{"compound": "potassium carbide KC", "space_group": "I4_1/acd", "system": "boron substituting for carbon, 1 in 16", "method": "WC", "remark": "doubtful", "theoretical widest gap in the density of states around EF [eV]": 2.340}
{"compound": "Y-Cu-Ga compound Y2CuGa", "space_group": "Fm-3m", "system": "(110) surface plane, 7.4 Å film", "method": "HSE06", "remark": "doubtful: it includes the strain energy of another functional's geometry", "γ_surf [J m-2]": 1.17}
{"compound": "PbSiGe2", "space_group": "Amm2", "method": "LDA", "average DOS within approximately ±0.4 eV of the Fermi level [states/eV per atom]": 0.124}
{"compound": "lanthanum copper sulfide LaCuS2", "space_group": "R-3m", "method": "HSE06", "median energy of optical transitions [eV]": 6.606}
{"compound": "LaIrAs2", "system": "(11-20) film, about 10 Å thick (on the ordered crystal's own axes)", "method": "PBEsol+SOC", "average DOS within approximately ±0.2 eV of the Fermi level [states/eV per atom]": 0.479}
{"compound": "Ta-Ir compound TaIr7", "space_group": "Fm-3m", "system": "neutral iridium-site vacancy (next to 10 Ir and 2 Ta), 32-atom cell", "method": "r²SCAN+SOC", "average DOS within approximately ±0.4 eV of the Fermi level [states/eV per atom]": 0.766}
{"compound": "TiTaMoAl", "space_group": "P4mm", "system": "(110) surface, 6.9 Å film", "method": "rev-vdW-DF2", "average DOS within approximately ±0.2 eV of the Fermi level [states/eV per atom]": 1.037}
{"compound": "In-Fe-Ga compound InFeGa", "space_group": "Cmcm", "method": "PBEsol+DMFT", "largest paramagnetic-state d-shell local moment at long times [μ_B]": 0.644, "maximum equal-time d-shell moment [μ_B]": 1.818, "quasiparticle mass renormalisation": 1.658}
{"compound": "barium platinum arsenide BaPt2As2", "space_group": "I4/mmm", "system": "(100) surface plane, 4.5 Å film", "method": "r2SCAN", "average DOS within approximately ±0.2 eV of the Fermi level [states/eV per atom]": 0.850}
{"compound": "Sc-Ru-Pt compound Sc3Ru2Pt", "space_group": "P-3m1", "method": "PBEsol", "average DOS within approximately ±0.4 eV of the Fermi level [states/eV per atom]": 0.415}
{"compound": "sodium bismuth hafnium oxide NaBiHf2O6", "space_group": "R3", "system": "nitrogen substituting for oxygen (2-fold site), 1 in 18", "method": "r2SCAN", "energy of substitution [eV]": 5.27}
{"compound": "orthorhombic zinc silicon nitride", "space_group": "Pna2_1", "system": "nickel substituting for zinc, 1 in 8", "method": "EV93", "net magnetic moment of the simulation cell (spin only) [μ_B]": 1.998, "largest on-site spin moment [μ_B]": 1.493}
{"compound": "BaCaZnAs2", "space_group": "Cmc21", "system": "(110) surface, 12.5 Å film", "method": "HSE06", "remark": "doubtful: it includes the strain energy of another functional's geometry", "γ_surf [J m-2]": 0.87}
{"compound": "Ti-Nb-Al compound Ti3Nb3Al10", "space_group": "Cmmm", "system": "neutral titanium antisite on the aluminum site (next to 8 Al and 4 Nb), 32-atom cell", "method": "HSE06", "average DOS within approximately ±0.4 eV of the Fermi level [states/eV per atom]": 0.405}
{"compound": "Mg2Zr3Pd3", "space_group": "P63/mcm", "system": "neutral Pd vacancy, 32-atom cell", "method": "r2SCAN", "mean outward displacement of first-shell atoms from the defect site [Å]": 0.009, "maximum atomic displacement in the host lattice [Å]": 0.122}
{"compound": "calcium rhodium nickel boride Ca2Rh4NiB4", "space_group": "Fmmm", "system": "zirconium substituting for calcium, 1 in 8", "method": "vdW-DF2", "remark": "doubtful: it includes the strain energy of another functional's geometry", "energy of substitution [eV]": 1.09}
{"compound": "lanthanum gold aluminum germanide La2Au3Al4Ge", "space_group": "P-4m2", "system": "neutral lanthanum self-interstitial, 30-atom cell, from the pure elements", "method": "optB88-vdW", "remark": "doubtful: it includes the strain energy of another functional's geometry", "ΔEf [eV]": 4.31}
{"compound": "HfNb2VC4", "space_group": "I4/mmm", "system": "(100) surface, 8.9 Å film", "method": "MACE-MPA-0 (machine-learned potential)", "γ_surf [J m-2]": 1.64}
{"compound": "Ir2BiSbSe2", "space_group": "P2_1", "method": "BLYP", "remark": "doubtful: it includes the strain energy of another functional's geometry", "alloy formation enthalpy from the P213 parent compounds IrBiSe and IrSbSe [meV per atom]": 5.265}
{"compound": "Pb7SnSe3Te5", "space_group": "P1", "system": "Sb substituting for Pb (site 2 of 7), 1 in 14", "method": "PET-MAD-S 1.6 (machine-learned potential)", "energy of substitution [eV]": 1.38}
{"compound": "silicon dioxide", "space_group": "P6_322", "system": "copper substituting for silicon, 1 in 12", "method": "evGW@r²SCAN", "remark": "doubtful", "theoretical widest gap in the density of states around EF [eV]": 4.202, "experimental value": "undoped SiO2 (quartz, P3121): band gap 9.0 eV (approximate)"}
{"compound": "Ti-Ag compound TiAg", "system": "(101)-cut slab, about 14 Å thick", "method": "HSE06", "theoretical energy gap [eV]": 0.00}
{"compound": "CdZn4SeTe4", "space_group": "Cm", "system": "mercury substituting for cadmium, 1 in 5", "method": "B3LYP", "theoretical widest gap in the density of states around EF [eV]": 2.160, "theoretical occupied-unoccupied gap [eV]": 2.160}
{"compound": "zirconium titanium nitride ZrTi2N3", "space_group": "P-3m1", "system": "neutral titanium-site vacancy (site 3 of 3), 48-atom cell, from the pure elements", "method": "PET-OMAD-S (machine-learned potential)", "ΔEf [eV]": 4.17}